| Crystal | Space group | Case | Functional | Remark | Result | expt. |
|---|---|---|---|---|---|---|
| NaLiO | No. 62 | - | SevenNet-0 (machine-learned potential) | - | volume 10.2 Å³ per atom | - |
| Ge3Si3N8 | C2 | In substituting for Si (site 1 of 2), 1 in 6 | r2SCAN0 | - | calculated largest gap near E_F 3.705 eV; calculated HOMO-LUMO energy gap ΔE_HL 0.000 eV; net μ_spin per cell 1 μ_B; maximum site-projected spin moment 0.137 μ_B | - |
| MoSSe | No. 164 | free-standing 2D crystal, 3 layers | r2SCAN | doubtful | CBM depth below vacuum 4.62 eV | - |
| WMoO6 | Pm | sheet, 2 layers | PBE | - | calculated lowest direct band-gap energy E_dir 1.550 eV | - |
| cubic aluminum arsenide | - | (110) slab, 4.1 Å film | RPBE | - | VBM depth below vacuum 5.42 eV | AlAs (F-43m): ionisation energy 6 eV |
| Hf4Ni4Si3Ge | P-43m | - | PBE | - | E_f -0.78 eV per atom | - |
| In3GaAlP5 | No. 160 | (11-20) slab, 4.0 Å film | PBEsol | - | VBM depth below vacuum 5.58 eV | - |
| RbF | Fm-3m | (001) surface, 8.2 Å film | PBE | - | CBM depth below vacuum 0.76 eV | - |
| B1 potassium chloride | - | Te_Cl, 1 in 16 | PBEsol | - | energy of substitution 4.04 eV | - |
| Ti2Mo2CN3 | No. 44 | - | MACE-MPA-0 (machine-learned potential) | - | B_0 305 GPa | - |
| BaFe2Al9 | No. 191 | neutral V_Fe, 24-atom cell | PBEsol | - | mean radial shift ⟨Δr⟩ of the defect's first neighbours (negative if inward) 0.004 angstrom; displacement d_max of the most displaced host atom 0.095 angstrom | - |
| SbP | Aem2 | sheet, 1 layer | LDA | doubtful | CBM depth below vacuum 4.26 eV | - |
| Mo3Ni | No. 221 | (111) slab, 6.6 Å film | PBEsol | - | E_vac − E_F 4.91 eV | - |
| WC (tungsten carbide) | No. 194 | - | PBEsol | doubtful: it includes the strain energy of another functional's geometry | E_f -0.06 eV per atom | WC (P-6m2): formation enthalpy -37.7 kJ/mol (298 K) |
| B1 scandium mononitride | - | (110) slab, 6.3 Å film | revPBE | - | VBM depth below vacuum 2.91 eV | - |
| Mn2CuAuIn8 | No. 89 | - | PET-OMat-S (machine-learned potential) | not the ground state | E_f 0.00 eV per atom | - |
| cubic zirconium mononitride | - | - | r2SCAN | doubtful: it includes the strain energy of another functional's geometry | E_f -1.98 eV per atom | formation enthalpy -87 kcal/mol, or -1.89 eV/atom (298 K) |
| GaAlNAs | No. 160 | In_Al, 1 in 7 | PBEsol | - | density of states N(E) averaged over approximately E_F ± 0.4 eV 0.173 states/eV per atom | - |
| MoCoSi | No. 216 | - | PBEsol | - | net spin moment 0.23 Bohr magnetons per atom | - |
| Fe2PtPd | No. 47 | (110) slab, 8.8 Å film | PET-OMat-S (machine-learned potential) | - | surface energy σ 1.69 J/m2 | - |
| TaS2 (tantalum(IV) sulfide) | - | Nb_Ta in a sheet, 25% Nb | rSCAN | doubtful | E_vac − E_F 5.33 eV | - |
| beta-lithium gallium oxide | - | (100) slab, 8.1 Å film | LDA | doubtful: it includes the strain energy of another functional's geometry | surface energy σ 1.60 J/m2 | - |
| WRuIr2O8 | No. 10 | - | PBE | - | density of states N(E) averaged over approximately E_F ± 0.4 eV 0.473 states/eV per atom; alloy formation enthalpy from the P2/m parent compounds WRu3O8 and WIr3O8 -7.153 meV per atom | - |
| rhombohedral BFO | No. 161 | neutral Bi_Fe, 30-atom cell | optB88-vdW | - | net μ_spin per cell 5 μ_B; maximum site-projected spin moment 3.685 μ_B | - |
| SnGe2N4 | No. 11 | (010) slab, 8.0 Å film | r2SCAN | - | surface energy σ 1.93 J/m2 | - |
| CdHgZnTe3 | No. 1 | - | PBEsol | - | average distance from Hg to its 4 nearest neighbors 2.814 angstrom | - |
| CrSi2 (chromium disilicide) | No. 139 | (110) slab, 8.7 Å film | r2SCAN | doubtful | E_vac − E_F 4.26 eV | CrSi2 (C40, P6222): work function 3.9 eV |
| Mg2SnO4 (magnesium orthostannate) | No. 55 | (100) slab, 7.8 Å film | PBE+D3 | - | calculated lowest direct band-gap energy E_dir 1.827 eV | - |
| Ge7Si3 | No. 160 | - | MACE-MPA-0 (machine-learned potential) | - | C44 39.14 GPa | - |
| PdSeS | No. 14 | Ir_Pd (site 2 of 2), 25% Ir | PBEsol | - | average nearest-neighbor distance at the 4-coordinate dopant site 2.362 angstrom; per-atom volume change ΔV/V_0 -7.362 % | - |
| marcasite-type osmium diantimonide | - | Nb_Os, 1 in 8 | r2SCAN | - | unit-cell edge length a 6.016 angstrom; unit-cell parameter b 6.800 angstrom; c-axis length 3.243 angstrom; average nearest-neighbor distance at the 6-coordinate dopant site 2.761 angstrom; per-atom volume change ΔV/V_0 2.029 % | - |
| Al2SbAs | P-4m2 | - | TPSS | - | calculated VBM–CBM gap 0.81 eV | - |